Simulation summary

r2SCAN with spin–orbit coupling run on Pd-In compound Pd5In3 (Pbam, no. 55), r²SCAN geometry, c < a < b setting finished: ballistic conductance per unit area across the (001) plane = 0.498 ×10¹⁵ S/m², ballistic conductance per unit area across the (100) plane = 0.455 ×10¹⁵ S/m², ballistic conductance per unit area across the (010) plane = 0.450 ×10¹⁵ S/m², ballistic conductance per unit area across the (110) plane = 0.441 ×10¹⁵ S/m², ballistic conductance per unit area across the (101) plane = 0.480 ×10¹⁵ S/m², ballistic conductance per unit area across the (011) plane = 0.497 ×10¹⁵ S/m²
r²SCAN run on cubic BAs (F-43m), Ti on B's site, neutral, 1 unpaired electron, Ti relaxed off the site, like an interstitial beside a vacancy (remark: rough, as its electronic state depends on the k-points) finished: distance r(Ti–As) to the 7th nearest As (counting atoms neighbouring Ti or its site before relaxation) = 3.97 Å, stretching constant k(Ti–As) for the 7th nearest As among atoms neighboring Ti or its starting site = 0.4 eV/Å²
transition-state theory on ωB97M-V//r2SCAN+rVV10 run on amorphous Si3N4 with 4.3×10¹⁴ cm⁻² NH2 and 4.3×10¹⁴ cm⁻² NH, reaction [C6H4N3]* + HfCp(NMe2)3 → NMe2* + [C6H4N3]Hf(C5H5)(NMe2)2 (HfCp(NMe2)3 = (cyclopentadienyl)tris(dimethylamido)hafnium) at a full inhibitor layer of benzotriazole (bound by benzotriazole + NH2* → C6H4N3* + NH3; 3.4 per nm²), lateral cell area 1.16 nm², under 10 Pa of gas (remark: not checked against measurements; from a constrained structure, not a true saddle; its edge-sharing tetrahedra may be unusually reactive; one patch of a glass that a learned potential made; the slab has a lower form; with estimated vibrations) finished: Arrhenius parameter Ea for the rate constant from the adsorbed state at 250 °C = 4.89 eV, log10 of the first-order rate constant for reaction of the adsorbed species, in s⁻¹, at 250 °C = -36.1, log10 of the reactive sticking coefficient at 250 °C = -48.0
transition-state theory on optB88-vdW//r2SCAN+rVV10 (no better than guessing on published processes) run on bare W(110) against amorphous Si3N4 having 4.3 NH2 and 4.3 NH sites per nm², initial uptake of dichlorobis(cyclopentadienyl)hafnium after the inhibitor acetic acid (100 Pa; a layer with a one-molecule gap in each cell wherever it stays), at 10 Pa precursor (remark: r2SCAN+rVV10 missed its lab check on sticking probabilities; first steps on ideal surfaces, not a film's selectivity; one patch of a glass that a learned potential made; the limits are for a further step that takes 1 s or no time; the reference surface relaxed to a lower form; the slab has a lower form; this approach missed its lab check on selectivity; uptake on Si3N4 may be too low; uptake on W(110) is rough) finished: lower limit of log10 of the uptake-rate ratio W(110)/Si3N4 at 150 °C = -23.3, lower limit of log10 of the uptake-rate ratio W(110)/Si3N4 at 250 °C = -1.0, lower limit of log10 of the uptake-rate ratio W(110)/Si3N4 at 350 °C = -0.8, upper limit of the log10 uptake-rate ratio W(110)/Si3N4 at 150 °C = 5.8, upper limit of the log10 uptake-rate ratio W(110)/Si3N4 at 250 °C = 4.8, upper limit of the log10 uptake-rate ratio W(110)/Si3N4 at 350 °C = 4.2
r2SCAN+rVV10 run on amorphous HfO2 with 6.7 OH per nm², reaction O-H* + Ru(tmm)(CO)3 → O-Ru(CO)3(tmm·H)* (Ru(tmm)(CO)3 = tricarbonyl(trimethylenemethane)ruthenium) at a full inhibitor layer of butylphosphonic acid (bound by BuPO3H2 + OH* → PC4H10O3* + H2O; 3.3 per nm²), 1.19 nm² cell (remark: not checked against measurements; a higher saddle may lie on the way; from a constrained structure, not a true saddle; one patch of a glass that a learned potential made) finished: TS energy relative to separated reactants = 2.04 eV, activation energy from the adsorbed state = 2.63 eV, transition-state destabilization by the inhibitor (positive if raised), inhibited minus uninhibited surface at their respective best sites = 1.75 eV
HISS run on substitutional nitrogen impurity (N_O) in an amorphous oxide of In and Zn in the atomic ratio 1:3, O site with original O–Zn bond lengths of 1.96, 1.96, 2.00 and 2.05 Å, EF at the CBM, referenced to ½N2 and ½O2 (remark: a learned potential made the glass; not checked against measurements, and a related check on crystals missed; one site in one model) finished: charged-state formation energy (q = +1) = 6.52 eV, charged-state formation energy (q = -1) = 3.70 eV
r2SCAN + one-dimensional multiphonon theory with HSE06 coupling run on zinc blende Si0.5Ge0.5, Co_Si, chemically ordered alloy, total spin moment of 1 μ_B in the 0 charge state and 2 μ_B in the -1 charge state (remark: may be a broken-symmetry spin state; from an extrapolated curve; other routes probably dominate; such values missed their lab check badly, and real capture can be far faster) finished: σn(T = 300 K) for direct multiphonon capture of an electron at a defect of charge 0 = 5.3e-24 cm²
r2SCAN+rVV10 run on TiO2:Mg (rutile, 1 Mg_Ti + 1 V_O in 8 f.u.), epitaxial (110) film at a biaxial strain of 0%, most stable of the arrangements tested, Cm phase, in the ideal rutile frame with a ≤ b (remark: not checked against measurements; for one orientation of the dopants; undoped rutile TiO2 comes out much too soft; includes local shifts around the defects) finished: mean Ti polar displacement along the a axis = 0.000 Å, b component of the average Ti polar displacement = 0.000 Å, avg. Ti polar shift ∥ c = 0.090 Å
r2SCAN on r2SCAN+rVV10 geometries run on pristine p(2×2)-reconstructed Si(100) with buckled dimers, surface Si atom (bonded to 3 Si, and to I of the adsorbate; 0.3 Å below the adsorbate-free surface's top heavy atom; one of 4 alike) beside reacted SiI4 (split into I2Si (on Si) and 2 × I (on Si)), 0.85 nm⁻² coverage (remark: other products may be lower) finished: ground-state Bader charge of Si = 0.37 e, Si Bader charge (core-hole state, incl. hole charge) = -0.83 e, max–min spread in initial-state Si 2p3/2 chemical shifts among like atoms = 0.19 eV
HSE06 on r2SCAN geometries run on a-In–Ga–Zn–O with cation ratio In:Ga:Zn = 4:2:3, O atom (bonded to 2 In and 1 Ga; 2.87 Å from the defect) at interstitial H (charge +1; as a hydroxyl; nearest metals Zn at 2.3 Å, Zn at 2.4 Å, Zn at 2.8 Å, In at 2.9 Å and Zn at 2.9 Å) (remark: such values missed their lab check; a learned potential made the glass) finished: ¹⁷O QCC (C_Q) = 4.29 MHz
r²SCAN run on a-HfO2 between two TiN(001) contacts (5.2 extra O/nm²), Ti atom (bonded to 5 N at 1.97 to 2.14 Å; 2.3 Å from the defect's centre; in the electrode's outer plane) at an O vacancy (2.1 Å into the amorphous HfO2 from the electrode's outer plane) in a stack (remark: one small model of the interface; the stack has a lower, rebuilt form; includes a wider rearrangement of the stack; atoms move off their sites) finished: ground-state Bader charge of Ti = 1.92 e
r2SCAN+rVV10 run on wurtzite AlN with Si on 6.25% of the cation sites and compensating vacancies on 2.08% of the cation sites, (0001) film at -3% biaxial strain, one quasi-random Al44Si3N48 cell finished: mean in-plane Born effective charge of Al (plane normal to c) = 2.53 e, mean BEC of Al along c = 2.67 e, mean in-plane Born effective charge of Si (plane normal to c) = 3.06 e, mean BEC of Si along c = 3.17 e, mean in-plane Born effective charge of N (plane normal to c) = -2.51 e, mean BEC of N along c = -2.65 e